rev-vdW-DF2 gives the reaction WO(C2H5)F3* → WOF3* + C2H5* on W(110) (remark: this method puts whole depositions too far uphill) a reaction energy at infinite separation of the adsorbed species of -0.98 eV. r2SCAN+rVV10//rev-vdW-DF2 predicts that the CH2CC* → CHCC* + H* step on the (101) face of Al/Cu-terminated θ-CuAl2 (remark: not checked against measurements; the surface itself rearranges) has a reaction energy at infinite separation of the adsorbed species of 0.22 eV. r2SCAN+rVV10//rev-vdW-DF2 predicts that transfer of the cyclo-CH2CHCHCHCHCH ligand from the Ir adatom of Ir(cyclo-CH2CHCHCHCHCH)* to the Ir(100) surface (remark: this method puts whole depositions too far uphill) has a reaction energy at infinite separation of the adsorbed species of -0.69 eV. rev-vdW-DF2//r2SCAN+rVV10 gives the etch step HF(g) → F (on 1 Ti) + H (on 1 O), with the surface's Ti-O parted (HF splitting its H-F bond, starting over Ti and O) on bare anatase TiO2(001) (1.28 nm² supercell) (remark: not checked against measurements; the surface is metastable, as it has a lower form) an energy change from the separated reactants to the product of -2.40 eV.